First-principles data

rhombohedral BaTiO3 (11-20)/tetragonal ZnSnP2 (110) stack; r²SCAN+rVV10; ideal work of separation: 1.14 J/m²; shortest nearest-neighbour distance across the interface: 2.09 Å; interface dipole (ID): -1.93 eV
tetragonal Co2B (101)/cubic ZrIr3 (100) stack; r²SCAN+rVV10; ideal work of separation: 5.03 J/m²; shortest nearest-neighbour distance across the interface: 2.14 Å; contact potential difference Φ(film) − Φ(substrate): -0.57 eV
hexagonal Hf (10-11)/layered LiNbO2 (0001) stack; r²SCAN+rVV10 (remark: this method failed a lab check: work of separation); ideal work of separation: 0.81 J/m²
Pb(111) on WSi2(101) (molybdenum disilicide structure); r²SCAN+rVV10; ideal work of separation: 1.38 J/m²; W_ad (capped at 2γ_metal): 0.93 J/m²; Young contact angle θ_Y: 0 deg; interfacial distance: 2.34 Å
tetragonal CoPt (100)/orthorhombic ZnSb (100) stack; r²SCAN+rVV10 (remark: this method failed a lab check: work of separation); ideal work of separation: 2.82 J/m²
V (110)/ZrO2 (001) (baddeleyite type) interface; r²SCAN+rVV10 (remark: this method failed a lab check: a work of adhesion's change between two substrates); ideal work of separation: 2.91 J/m²; W_ad (capped at 2γ_metal): 2.91 J/m²; Young contact angle θ_Y: 90 deg
AgMg (110)/ZrO2 (001) (baddeleyite type) interface; r²SCAN+rVV10 (remark: this method failed a lab check: a work of adhesion's change between two substrates); ideal work of separation: 1.34 J/m²; W_ad (capped at 2γ_metal): 1.34 J/m²; Young contact angle θ_Y: 77 deg
monoclinic La2SiO5 (100)/orthorhombic SrGd2O4 (001) stack; r²SCAN+rVV10; ideal work of separation: 1.11 J/m²; shortest nearest-neighbour distance across the interface: 2.27 Å; interface dipole (ID): -1.04 eV
Fd-3m YNi2(100) on Fm-3m CaS(100); r²SCAN+rVV10 (remark: this method failed a lab check: work of separation); ideal work of separation: 1.10 J/m²
tetragonal YSi2 (001)/trigonal BaMg2As2 (10-11) stack; r²SCAN+rVV10 (remark: this method failed a lab check: work of separation); ideal work of separation: 0.80 J/m²
Mg (0001)/HfO2 (−111) (baddeleyite type) interface; r²SCAN+rVV10 (remark: this method failed its lab check); ideal work of separation: 1.02 J/m²; W_ad (capped at 2γ_metal): 1.02 J/m²; Young contact angle θ_Y: 57 deg
tetragonal Hf5Te4 (110)/cubic SrO (100) stack; r²SCAN+rVV10 (remark: this method failed a lab check: work of separation); ideal work of separation: 0.92 J/m²
Chevrel-phase Mo3Te4 (10-11)/trigonal TiSe2 (0001) stack; r²SCAN+rVV10; ideal work of separation: 0.30 J/m²; shortest nearest-neighbour distance across the interface: 3.30 Å; contact potential difference Φ(film) − Φ(substrate): -0.44 eV
Mo (110)/Al2O3 (100) (β-gallia type) interface; r²SCAN+rVV10 (remark: this method failed a lab check: a work of adhesion's change between two substrates); ideal work of separation: 0.92 J/m²; W_ad (capped at 2γ_metal): 0.92 J/m²; Young contact angle θ_Y: 137 deg
P21/c La2Si2O7(011) on C2/c LaNbO4(010); r²SCAN+rVV10; ideal work of separation: 1.14 J/m²; shortest nearest-neighbour distance across the interface: 2.32 Å; interface dipole (ID): -2.25 eV
orthorhombic RbO (011)/monoclinic Nb2O5 (100) stack; r²SCAN+rVV10; ideal work of separation: 0.52 J/m²; shortest nearest-neighbour distance across the interface: 2.81 Å; interface dipole (ID): -3.10 eV
cubic ZrRh3 (100)/body-centered cubic Ag3PO4 (100) stack; r²SCAN+rVV10 (remark: this method failed a lab check: work of separation); ideal work of separation: 2.79 J/m²
cubic HfN (100)/triclinic In4Sn3O12 (01-1) stack; r²SCAN+rVV10 (remark: this method failed a lab check: work of separation); ideal work of separation: 3.42 J/m²
Cu2As4S3Cl2 homobilayer; r²SCAN+rVV10; W_sep: 0.386 J/m²; shear stiffness: 19.2 GPa/nm; interlayer gap between outermost atomic planes: 1.089 Å
γ-Ca2GeO4 (100)/monoclinic As2Se3 (010) stack; r²SCAN+rVV10; ideal work of separation: 0.41 J/m²; shortest nearest-neighbour distance across the interface: 2.68 Å; interface dipole (ID): -0.77 eV
orthorhombic Ba2ZnSb2 (010)/anti-K2NiF4-type Ca4P2O (001) stack; r²SCAN+rVV10; ideal work of separation: 0.55 J/m²; shortest nearest-neighbour distance across the interface: 3.27 Å; interface dipole (ID): -0.06 eV
TiAl(101) on SiO2(0001) (quartz structure); r²SCAN+rVV10 (remark: this method failed its lab check); ideal work of separation: 0.26 J/m²; W_ad (capped at 2γ_metal): 0.26 J/m²; Young contact angle θ_Y: 151 deg
Ag (111)/caesium chloride-structured RuSi (110) interface; r²SCAN+rVV10; ideal work of separation: 2.35 J/m²; W_ad (capped at 2γ_metal): 2.35 J/m²; Young contact angle θ_Y: 26 deg; interfacial distance: 2.41 Å
hexagonal Tb (10-10)/monoclinic Ba2ZnO3 (001) stack; r²SCAN+rVV10 (remark: this method failed a lab check: work of separation); ideal work of separation: 1.44 J/m²